Relaxed structures from a DFT study of an Al vacancy near the interface of SiO2 on the polar faces of Al0.25Ga0.75N

They can include metastable forms and reference structures, such as a clean host or a free molecule. Learned potentials proposed many of the starting structures, and made any amorphous part.

A periodic cell (Al19Ga59H6N75O73Si33, charge +3), relaxed in r2SCAN:
265
Lattice="11.4786 0 0 -0.4415 11.4701 0 0.8757 -0.6175 24.9292" pbc="T T T"
N 2.295 8.874 0.431
N 8.459 7.184 0.469
N 4.608 11.089 0.58
N 9.355 4.16 0.705
N 3.28 5.731 0.736
N 5.397 7.933 0.697
N 6.208 4.915 0.768
N 0.143 6.476 0.814
N 10.736 9.6 0.812
N 7.763 10.331 0.837
N 1.868 0.438 0.861
N 10.353 1.155 0.926
N 7.196 1.92 0.87
N 1.033 3.407 0.859
N 4.104 2.727 0.979
Ga 10.22 7.777 1.13
Ga 7.992 5.425 1.243
Ga 1.967 7.092 1.194
Ga 4.093 9.332 1.202
Ga 6.773 0.096 1.33
Ga 3.73 0.867 1.292
Ga 11.116 4.661 1.259
Ga 7.186 8.531 1.286
Al 1.038 10.096 1.25
Al 0.578 1.662 1.442
Ga 8.981 2.389 1.399
Al 4.992 6.19 1.401
Al 9.46 10.88 1.412
Ga 5.889 3.186 1.501
Ga 2.773 4.008 1.462
N 1.965 7.068 3.241
N 10.22 7.776 3.175
N 4.103 9.249 3.201
N 1.075 10.011 3.169
N 6.765 0.105 3.295
N 3.715 0.877 3.287
N 0.613 1.666 3.317
N 11.149 4.699 3.292
N 8.002 5.47 3.26
N 4.943 6.232 3.341
Ga 0.153 6.527 3.294
N 7.136 8.496 3.258
N 9.427 10.817 3.3
N 8.957 2.424 3.356
N 5.893 3.226 3.427
N 2.788 4.048 3.426
Ga 10.779 9.54 3.818
Ga 1.943 0.341 3.861
Ga 10.312 1.142 3.902
Ga 4.112 2.665 3.94
Ga 1.019 3.441 3.931
Ga 9.357 4.228 3.896
Al 6.281 4.993 3.936
Ga 8.483 7.241 3.863
Al 5.395 8.013 3.862
Al 2.374 8.825 3.905
Ga 7.645 10.291 3.892
Ga 4.564 11.034 3.908
Ga 7.189 1.882 3.954
Al 3.182 5.814 3.951
N 2.467 8.929 5.736
N 1.94 0.358 5.818
N 6.291 4.993 5.847
N 8.507 7.243 5.842
N 5.401 8.024 5.793
N 10.786 9.543 5.785
N 10.317 1.137 5.856
N 7.179 1.849 5.903
N 4.121 2.656 5.892
N 1.004 3.412 5.878
N 9.415 4.22 5.866
N 7.631 10.313 5.872
N 4.638 11.037 5.886
N 3.107 5.83 6.029
Al 4.12 9.283 6.417
Ga 1.114 10.006 6.418
Ga 9.419 10.832 6.444
Al 6.774 0.095 6.488
Ga 3.712 0.815 6.471
Ga 0.625 1.551 6.484
Ga 8.937 2.36 6.462
Ga 5.898 3.189 6.51
Ga 2.768 3.835 6.526
Ga 8.059 5.465 6.54
Ga 7.126 8.54 6.507
Al 11.087 4.314 6.578
Ga 5.043 6.292 6.595
Ga 10.045 8.028 6.561
N 1.999 6.389 6.675
N 2.022 6.581 7.951
N 6.8 0.091 8.39
N 3.7 0.852 8.436
N 0.667 1.555 8.428
N 9.001 2.364 8.379
N 2.841 3.847 8.43
N 11.196 4.616 8.357
N 10.315 7.766 8.397
N 4.227 9.205 8.36
N 1.083 10.081 8.412
N 9.472 10.745 8.38
N 5.895 3.208 8.464
N 8.07 5.426 8.484
N 7.166 8.467 8.471
N 5.132 6.229 8.556
Ga 0.123 6.421 8.874
Ga 10.327 1.078 9.008
Al 4.168 2.616 8.981
Ga 2.473 8.944 8.966
Ga 7.696 10.271 9.032
Al 1.99 0.368 9.081
Ga 7.233 1.885 9.058
Ga 1.073 3.333 9.109
Ga 9.405 4.128 9.068
Ga 3.409 5.571 9.085
Ga 8.518 7.214 9.143
Ga 10.818 9.559 9.13
Ga 4.612 11.047 9.052
Al 6.373 4.913 9.182
Al 5.465 7.996 9.201
N 4.123 2.703 10.805
N 0.221 6.46 10.769
N 2.393 8.633 10.828
N 10.331 1.089 10.898
N 7.739 10.265 10.939
N 2.035 0.365 11.019
N 7.289 1.891 10.999
N 1.024 3.272 11.025
N 9.467 4.074 10.953
N 3.236 5.693 11.016
N 4.564 10.995 11.029
N 6.359 4.903 11.123
N 8.586 7.223 11.06
N 10.867 9.566 11.098
N 5.382 8.056 11.168
Al 1.908 6.912 11.252
Ga 11.23 4.647 11.53
Ga 6.833 0.083 11.551
Ga 3.856 0.983 11.584
Al 0.578 1.493 11.603
Al 9.055 2.336 11.597
Ga 5.857 3.053 11.631
Ga 9.461 10.815 11.624
Ga 2.789 3.852 11.694
Ga 8.197 5.385 11.701
Ga 10.383 7.719 11.737
Ga 7.261 8.524 11.72
Al 3.986 9.309 11.685
Ga 1.213 10.041 11.652
Ga 5.027 6.191 11.836
O 5.085 1.914 13.04
O 2.648 9.721 13.07
O 11.734 0.852 13.193
H 2.845 3.803 13.208
O 11.457 5.227 13.22
H 10.69 7.804 13.234
O 6.972 -0.115 13.31
O 9.358 2.084 13.273
O 8.772 5.242 13.381
O 7.569 8.866 13.479
O 5.014 5.98 13.636
O 9.107 10.99 13.756
Si 10.331 1.032 14.005
Si 7.513 10.356 14.084
Si 10.164 5.25 14.197
O 3.303 7.681 14.513
Si 5.237 2.253 14.661
O 6.421 3.392 14.718
Si 3.003 9.255 14.674
O 4.377 10.061 14.854
Si 4.147 6.343 14.958
O 3.767 2.72 15.129
O 10.252 3.975 15.164
O 2.998 5.223 15.232
O 10.152 6.555 15.175
O 10.669 1.429 15.522
O 5.647 0.999 15.571
O 6.897 10.415 15.583
O 1.2 3.194 15.678
Si 2.72 3.736 15.831
O 7.784 5.6 15.835
O 1.899 9.501 15.81
Si 5.354 10.89 15.861
Si 11.114 2.934 16.023
Si 7.147 4.089 16.02
O 5.035 6.614 16.315
Si 8.973 6.673 16.27
O 8.66 8.269 16.483
O 10.94 9.65 16.623
O 8.167 3.034 16.694
O 5.925 4.294 17.068
Si 0.974 9.377 17.166
Si 9.491 9.391 17.33
O 4.815 10.539 17.33
O 3.01 3.774 17.391
O 10.638 3.077 17.569
Si 5.591 5.776 17.637
O 8.639 10.748 17.59
O 9.477 6.176 17.726
O 1.073 7.918 17.902
Si 9.073 2.974 18.054
O 1.449 10.523 18.23
O 6.926 6.286 18.448
Si 3.142 4.611 18.747
O 4.399 5.639 18.707
O 8.87 1.59 18.835
O 9.887 8.905 18.83
Si 5.359 -0.466 18.884
Si 8.475 0.036 18.916
Si 8.429 5.78 18.901
O 8.572 4.167 19.044
O 1.83 5.531 18.963
O 6.898 -0.095 19.09
O 4.495 0.893 19.114
Si 1.38 7.053 19.266
Si 1.685 -0.371 19.751
O 3.4 3.441 19.816
O 4.452 9.727 19.79
O 2.101 1.178 19.954
O 2.6 7.804 20.014
Si 3.584 1.858 20.066
Si 9.949 9.844 20.163
O 8.649 10.784 20.235
O 11.188 10.872 20.171
O 8.894 6.498 20.27
O 11.577 6.881 20.271
Si 3.26 9.108 20.697
O 2.14 10.268 20.812
Si 10.177 7.132 21.028
O 10.032 8.723 21.312
O 4.325 1.907 21.504
O 5.774 -0.237 22.073
O 3.623 8.657 22.234
O 10.09 6.459 22.549
Si 5.242 1.181 22.585
O 5.313 4.165 23.248
O 6.119 8.652 23.19
O 1.51 7.348 23.304
O 6.447 1.942 23.383
O 10.169 1.932 23.39
O 8.758 4.14 23.41
O 11.471 4.295 23.381
O 2.718 4.713 23.393
O 7.365 6.257 23.387
O 1.536 0.921 23.517
O 4.656 6.607 23.549
Si 2.681 8.415 23.532
Ga 6.01 10.398 23.501
O 8.195 -0.543 23.572
Si 8.926 6.743 23.637
O 8.712 8.333 23.562
O 10.331 10.357 23.627
O 4.131 0.682 23.749
Ga 6.995 3.722 23.714
Ga 1.172 5.607 23.671
O 1.989 9.895 23.673
Ga 11.266 0.607 23.85
Si 10.173 3.471 23.808
Si 6.124 7.24 23.838
Si 4.187 5.076 23.85
Si 2.713 -0.021 24.022
Si 8.85 9.863 23.98
H 11.553 9.107 24.721
H 8.028 1.279 24.772
H 1.972 2.77 24.762
H 5.054 2.166 24.891

A periodic cell (Al19Ga59H6N75O73Si33, charge +4, net moment 1 μB), relaxed in r2SCAN:
265
Lattice="11.4786 0 0 -0.4415 11.4701 0 0.8757 -0.6175 24.9292" pbc="T T T"
N 2.3 8.87 0.431
N 8.459 7.178 0.465
N 4.611 11.089 0.573
N 9.351 4.153 0.702
N 3.282 5.728 0.734
N 5.398 7.93 0.692
N 1.035 3.404 0.849
N 6.21 4.913 0.763
N 0.144 6.474 0.836
N 10.733 9.597 0.806
N 7.764 10.326 0.836
N 1.87 0.444 0.859
N 10.353 1.152 0.921
N 7.197 1.917 0.866
N 4.108 2.727 0.971
Ga 10.213 7.777 1.119
Ga 11.114 4.649 1.241
Ga 7.993 5.421 1.236
Ga 1.969 7.086 1.168
Ga 4.102 9.333 1.174
Al 1.033 10.101 1.214
Ga 6.776 0.093 1.316
Ga 3.734 0.869 1.271
Ga 7.188 8.526 1.276
Al 0.576 1.662 1.432
Ga 8.981 2.383 1.391
Ga 2.773 4.002 1.449
Al 4.997 6.186 1.392
Al 9.459 10.879 1.403
Ga 5.892 3.185 1.493
Ga 0.145 6.517 3.248
N 10.217 7.776 3.171
N 4.107 9.251 3.198
N 1.073 10.016 3.154
N 6.769 0.102 3.29
N 3.717 0.876 3.279
N 0.613 1.664 3.312
N 11.149 4.689 3.283
N 8.005 5.466 3.258
N 4.947 6.23 3.337
N 1.965 7.064 3.252
N 7.135 8.492 3.255
N 9.429 10.812 3.297
N 8.957 2.419 3.352
N 5.895 3.223 3.422
N 2.788 4.043 3.418
Ga 1.944 0.348 3.835
Al 2.373 8.824 3.795
Ga 10.774 9.534 3.804
Ga 10.311 1.139 3.894
Ga 7.191 1.881 3.946
Ga 4.116 2.665 3.929
Ga 1.018 3.44 3.922
Ga 9.358 4.223 3.888
Al 6.285 4.989 3.929
Al 3.191 5.803 3.933
Ga 8.484 7.236 3.857
Al 5.401 8.007 3.855
Ga 7.646 10.285 3.883
Ga 4.571 11.042 3.886
N 2.485 9.039 5.701
N 1.951 0.339 5.807
N 6.295 4.986 5.843
N 8.507 7.237 5.84
N 5.401 8.014 5.797
N 10.786 9.53 5.783
N 10.32 1.127 5.851
N 7.175 1.839 5.897
N 4.123 2.651 5.886
N 1.008 3.403 5.873
N 9.414 4.211 5.861
N 7.626 10.306 5.868
N 4.62 11.024 5.878
N 3.115 5.842 6.011
Ga 9.407 10.83 6.446
Al 6.775 0.091 6.488
Ga 3.716 0.824 6.48
Ga 0.623 1.549 6.481
Ga 8.935 2.353 6.459
Ga 5.902 3.184 6.51
Ga 2.769 3.823 6.525
Ga 8.064 5.456 6.541
Ga 7.138 8.53 6.511
Al 4.201 9.288 6.468
Ga 1.042 10.055 6.467
Al 11.084 4.302 6.575
Ga 5.06 6.275 6.605
Ga 10.037 8.019 6.57
N 2.015 6.39 6.659
N 2.028 6.582 7.925
N 6.797 0.089 8.387
N 3.701 0.855 8.438
N 0.671 1.555 8.422
N 9.002 2.362 8.375
N 2.84 3.854 8.425
N 11.2 4.62 8.352
N 10.314 7.771 8.403
N 4.222 9.205 8.376
N 1.083 10.084 8.425
N 9.474 10.742 8.379
N 5.897 3.208 8.461
N 8.071 5.426 8.483
N 7.163 8.467 8.473
N 5.133 6.229 8.56
Ga 0.109 6.421 8.887
Ga 10.327 1.077 9.012
Al 4.171 2.622 8.988
Ga 2.479 8.979 9.026
Ga 7.696 10.271 9.041
Al 1.992 0.383 9.101
Ga 7.236 1.886 9.063
Ga 1.072 3.336 9.112
Ga 9.406 4.126 9.07
Ga 3.411 5.571 9.096
Ga 4.617 11.063 9.076
Al 6.376 4.91 9.19
Ga 8.514 7.212 9.153
Al 5.469 7.992 9.223
Ga 10.807 9.56 9.157
N 4.124 2.708 10.808
N 0.221 6.464 10.773
N 10.332 1.09 10.898
N 2.392 8.639 10.862
N 7.741 10.268 10.943
N 2.04 0.371 11.028
N 7.29 1.893 11.001
N 1.024 3.275 11.025
N 9.469 4.076 10.952
N 3.234 5.698 11.018
N 4.564 10.999 11.039
N 6.361 4.906 11.127
N 8.586 7.226 11.066
N 10.868 9.573 11.115
N 5.381 8.061 11.178
Al 1.905 6.912 11.275
Ga 11.229 4.647 11.538
Ga 6.838 0.087 11.561
Ga 3.863 0.994 11.609
Al 0.576 1.496 11.611
Al 9.058 2.338 11.601
Ga 5.858 3.057 11.64
Ga 9.46 10.822 11.648
Ga 2.788 3.855 11.701
Ga 8.199 5.386 11.708
Ga 7.262 8.527 11.732
Al 3.99 9.318 11.718
Ga 1.209 10.058 11.695
Ga 5.029 6.193 11.848
Ga 10.38 7.722 11.753
O 5.082 1.911 13.04
O 2.643 9.748 13.086
O 11.734 0.833 13.191
H 2.843 3.805 13.214
O 11.467 5.239 13.221
H 10.696 7.807 13.248
O 6.972 -0.12 13.316
O 9.369 2.082 13.272
O 8.786 5.242 13.379
O 7.573 8.865 13.487
O 5.011 5.976 13.641
O 9.106 10.989 13.756
Si 10.335 1.029 14.013
Si 7.511 10.354 14.096
Si 10.174 5.253 14.204
O 3.297 7.684 14.49
Si 5.236 2.256 14.666
O 6.423 3.39 14.71
Si 3.003 9.257 14.688
O 4.385 10.051 14.854
Si 4.138 6.347 14.96
O 3.765 2.727 15.123
O 10.26 3.97 15.158
O 2.989 5.228 15.231
O 10.157 6.557 15.179
O 10.675 1.427 15.526
O 5.642 0.998 15.568
O 6.896 10.417 15.592
O 1.202 3.192 15.683
Si 2.719 3.74 15.835
O 7.787 5.605 15.826
O 1.905 9.501 15.824
Si 5.351 10.891 15.867
Si 11.117 2.935 16.029
Si 7.147 4.095 16.014
O 5.022 6.627 16.316
Si 8.973 6.676 16.271
O 8.663 8.273 16.481
O 10.941 9.655 16.625
O 8.165 3.04 16.691
O 5.918 4.304 17.053
Si 0.971 9.38 17.177
Si 9.492 9.394 17.333
O 4.802 10.544 17.331
O 3.017 3.775 17.393
O 10.633 3.081 17.571
Si 5.586 5.783 17.635
O 8.639 10.751 17.592
O 9.474 6.178 17.727
O 1.071 7.919 17.906
Si 9.068 2.977 18.054
O 1.443 10.524 18.243
O 6.923 6.29 18.443
Si 3.141 4.614 18.749
O 4.398 5.641 18.709
O 8.866 1.592 18.834
O 9.889 8.908 18.833
Si 5.354 -0.46 18.885
Si 8.47 0.039 18.915
Si 8.423 5.782 18.899
O 8.564 4.169 19.045
O 1.827 5.532 18.963
O 6.893 -0.092 19.084
O 4.491 0.899 19.121
Si 1.377 7.052 19.267
Si 1.677 -0.368 19.762
O 3.393 3.446 19.822
O 4.445 9.733 19.791
O 2.096 1.181 19.966
O 2.596 7.803 20.02
Si 3.576 1.863 20.069
Si 9.942 9.847 20.166
O 8.641 10.785 20.236
O 11.181 10.875 20.187
O 8.889 6.497 20.271
O 11.577 6.882 20.275
Si 3.254 9.112 20.693
O 2.133 10.269 20.825
Si 10.173 7.134 21.022
O 10.021 8.723 21.315
O 4.316 1.914 21.512
O 5.781 -0.229 22.058
O 3.622 8.663 22.234
O 10.096 6.457 22.547
Si 5.243 1.184 22.577
O 5.314 4.163 23.244
O 6.114 8.651 23.19
O 1.507 7.346 23.315
O 6.445 1.94 23.386
O 10.164 1.926 23.389
O 8.76 4.143 23.407
O 11.476 4.284 23.394
O 2.716 4.711 23.397
O 7.363 6.25 23.381
O 1.536 0.919 23.512
O 4.653 6.606 23.546
Si 2.682 8.412 23.525
Ga 6.017 10.4 23.477
O 8.201 -0.544 23.573
Ga 1.168 5.604 23.644
Si 8.926 6.734 23.628
O 8.705 8.325 23.566
O 10.335 10.348 23.633
O 4.139 0.667 23.746
Ga 6.997 3.72 23.701
O 1.982 9.886 23.696
Ga 11.265 0.601 23.836
Si 10.17 3.464 23.804
Si 4.188 5.074 23.842
Si 6.125 7.236 23.827
Si 2.714 -0.022 24.015
Si 8.852 9.855 23.976
H 11.541 9.107 24.715
H 8.028 1.278 24.767
H 1.974 2.763 24.752
H 5.066 2.169 24.883

A periodic cell (Al19Ga59H6N75O73Si33, charge +2, net moment 1 μB), relaxed in r2SCAN:
265
Lattice="11.4786 0 0 -0.4415 11.4701 0 0.8757 -0.6175 24.9292" pbc="T T T"
N 2.297 8.885 0.43
N 8.465 7.197 0.472
N 4.612 11.104 0.581
N 9.363 4.174 0.707
N 3.283 5.743 0.739
N 5.402 7.944 0.699
N 6.212 4.927 0.771
N 0.149 6.486 0.803
N 10.74 9.612 0.81
N 7.769 10.344 0.834
N 1.871 0.45 0.858
N 10.357 1.167 0.926
N 7.202 1.934 0.871
N 1.038 3.421 0.864
N 4.107 2.741 0.98
Ga 10.229 7.786 1.139
Ga 1.969 7.103 1.209
Ga 4.098 9.345 1.208
Ga 6.778 0.11 1.338
Ga 3.733 0.881 1.303
Ga 11.123 4.677 1.276
Ga 7.997 5.436 1.254
Ga 7.191 8.543 1.292
Al 1.041 10.108 1.256
Al 0.583 1.675 1.447
Ga 8.987 2.404 1.409
Al 4.993 6.2 1.413
Al 9.464 10.891 1.418
Ga 5.892 3.198 1.51
Ga 2.777 4.022 1.478
N 1.97 7.081 3.248
N 10.226 7.785 3.175
N 4.11 9.263 3.195
N 1.078 10.024 3.166
N 6.772 0.12 3.295
N 3.718 0.89 3.287
N 0.617 1.678 3.316
N 11.157 4.714 3.299
N 8.005 5.479 3.265
N 4.942 6.243 3.345
Ga 0.161 6.541 3.33
N 7.142 8.507 3.256
N 9.431 10.828 3.3
N 8.965 2.439 3.36
N 5.896 3.237 3.43
N 2.792 4.064 3.431
Ga 10.783 9.55 3.826
Ga 1.946 0.352 3.872
Ga 10.318 1.153 3.913
Ga 1.027 3.45 3.948
Ga 9.365 4.242 3.916
Al 6.28 5.005 3.948
Ga 8.486 7.251 3.873
Al 5.399 8.024 3.867
Al 2.383 8.843 3.912
Ga 7.649 10.302 3.901
Ga 4.569 11.048 3.916
Ga 7.196 1.897 3.965
Ga 4.114 2.678 3.957
Al 3.18 5.829 3.997
N 2.486 8.975 5.727
N 1.939 0.373 5.816
N 8.516 7.249 5.843
N 5.412 8.038 5.785
N 10.787 9.543 5.783
N 10.322 1.141 5.859
N 7.194 1.867 5.908
N 4.12 2.665 5.899
N 1.009 3.415 5.883
N 9.442 4.245 5.879
N 6.284 5.007 5.852
N 7.636 10.322 5.871
N 4.651 11.059 5.88
N 3.086 5.822 6.048
Al 4.137 9.302 6.419
Ga 1.118 10.019 6.424
Ga 9.424 10.835 6.447
Al 6.783 0.11 6.494
Ga 3.713 0.828 6.473
Ga 0.63 1.569 6.492
Ga 8.957 2.38 6.472
Ga 5.895 3.199 6.516
Ga 2.774 3.889 6.527
Ga 8.056 5.472 6.547
Ga 7.13 8.543 6.508
Al 11.133 4.38 6.587
Ga 4.998 6.308 6.59
Ga 10.062 8.02 6.571
N 1.912 6.388 6.704
N 2.022 6.755 8.084
N 4.229 9.202 8.345
N 6.795 0.086 8.39
N 3.699 0.847 8.432
N 0.671 1.536 8.432
N 9.002 2.36 8.386
N 2.834 3.847 8.438
N 11.201 4.61 8.379
N 10.322 7.74 8.402
N 1.097 10.047 8.4
N 9.471 10.736 8.378
N 5.889 3.203 8.466
N 8.061 5.419 8.488
N 7.171 8.457 8.466
N 5.104 6.222 8.551
Ga 2.429 8.698 8.789
Ga 0.173 6.413 8.896
Ga 10.331 1.069 9.005
Al 4.155 2.614 8.977
Ga 7.691 10.265 9.026
Ga 4.589 11.012 9.033
Al 1.996 0.32 9.06
Ga 7.228 1.879 9.055
Ga 1.078 3.318 9.109
Ga 9.41 4.128 9.071
Ga 3.354 5.588 9.084
Ga 8.524 7.205 9.141
Ga 10.831 9.542 9.106
Al 6.353 4.913 9.176
Al 5.455 7.991 9.178
N 2.393 8.603 10.75
N 4.117 2.684 10.806
N 0.207 6.446 10.803
N 10.327 1.075 10.898
N 7.733 10.252 10.934
N 2.026 0.34 11.004
N 7.284 1.877 10.996
N 1.02 3.256 11.029
N 9.461 4.063 10.96
N 3.229 5.675 11.036
N 4.561 10.977 11.016
N 6.351 4.891 11.122
N 8.576 7.208 11.06
N 5.38 8.039 11.149
N 10.86 9.543 11.078
Al 1.906 6.906 11.244
Ga 6.821 0.069 11.541
Ga 3.843 0.956 11.548
Ga 11.229 4.634 11.534
Al 0.579 1.473 11.596
Al 9.049 2.322 11.593
Ga 5.85 3.038 11.622
Al 3.963 9.278 11.617
Ga 1.228 9.989 11.563
Ga 9.462 10.794 11.6
Ga 2.784 3.837 11.697
Ga 8.189 5.371 11.698
Ga 10.376 7.703 11.735
Ga 7.249 8.509 11.709
Ga 5.016 6.179 11.826
O 5.094 1.916 13.044
O 2.655 9.658 13.037
O 11.731 0.864 13.197
H 2.838 3.762 13.211
O 11.444 5.188 13.238
H 10.645 7.806 13.239
O 6.973 -0.115 13.304
O 9.344 2.076 13.275
O 8.753 5.234 13.389
O 7.558 8.859 13.47
O 5.019 5.987 13.636
O 9.105 10.98 13.76
Si 10.324 1.025 13.997
Si 7.51 10.35 14.071
Si 10.147 5.232 14.199
O 3.308 7.672 14.563
Si 2.998 9.246 14.648
Si 5.239 2.246 14.658
O 6.414 3.392 14.738
O 4.355 10.079 14.846
Si 4.158 6.332 14.962
O 3.766 2.697 15.141
O 10.228 3.968 15.186
O 3.011 5.208 15.233
O 10.143 6.54 15.18
O 10.661 1.42 15.519
O 5.658 0.998 15.577
O 6.889 10.399 15.573
O 1.193 3.19 15.678
Si 2.719 3.723 15.825
O 1.883 9.504 15.781
Si 5.35 10.886 15.848
O 7.779 5.585 15.859
Si 11.107 2.923 16.019
Si 7.145 4.072 16.038
O 5.049 6.588 16.324
Si 8.969 6.66 16.275
O 8.652 8.257 16.487
O 10.93 9.646 16.621
O 8.167 3.016 16.71
O 5.934 4.27 17.102
Si 0.973 9.378 17.143
Si 9.483 9.383 17.326
O 4.82 10.531 17.323
O 3.004 3.763 17.389
O 10.643 3.058 17.574
O 8.63 10.74 17.591
Si 5.595 5.758 17.651
O 9.478 6.173 17.734
O 1.074 7.922 17.893
Si 9.081 2.962 18.061
O 1.449 10.525 18.209
O 6.927 6.272 18.47
Si 3.135 4.604 18.74
O 4.395 5.628 18.714
O 8.877 1.58 18.848
O 9.877 8.896 18.827
Si 5.356 -0.467 18.873
Si 8.47 0.028 18.918
O 1.824 5.53 18.948
Si 8.434 5.771 18.909
O 6.893 -0.092 19.092
O 4.49 0.892 19.098
O 8.586 4.159 19.053
Si 1.381 7.053 19.254
Si 1.681 -0.379 19.732
O 3.383 3.436 19.814
O 4.446 9.731 19.786
O 2.103 1.168 19.951
O 2.609 7.794 20
Si 3.583 1.854 20.058
O 11.18 10.874 20.142
Si 9.947 9.839 20.155
O 8.641 10.77 20.235
O 8.902 6.492 20.277
O 11.582 6.882 20.265
Si 3.257 9.102 20.691
O 2.123 10.249 20.794
Si 10.185 7.131 21.031
O 10.045 8.724 21.307
O 4.338 1.906 21.488
O 5.773 -0.235 22.081
O 3.623 8.655 22.225
Si 5.248 1.189 22.583
O 10.096 6.468 22.553
O 6.122 8.662 23.194
O 5.316 4.171 23.256
O 1.513 7.359 23.3
O 10.178 1.947 23.389
O 6.456 1.952 23.371
O 8.761 4.147 23.411
O 11.474 4.309 23.372
O 2.724 4.727 23.39
O 7.373 6.271 23.388
O 1.539 0.93 23.511
O 4.664 6.614 23.548
Si 2.685 8.425 23.533
Ga 6.013 10.408 23.514
O 8.2 -0.533 23.565
Si 8.933 6.756 23.644
O 8.722 8.346 23.558
O 10.334 10.372 23.619
O 4.131 0.706 23.743
Ga 6.998 3.732 23.725
Ga 1.177 5.618 23.684
O 2.004 9.91 23.661
Si 10.18 3.484 23.812
Si 6.13 7.25 23.844
Ga 11.27 0.62 23.858
Si 4.19 5.086 23.858
Si 2.718 -0.007 24.023
Si 8.856 9.876 23.981
H 11.556 9.116 24.72
H 8.037 1.293 24.774
H 1.977 2.789 24.768
H 5.05 2.18 24.893
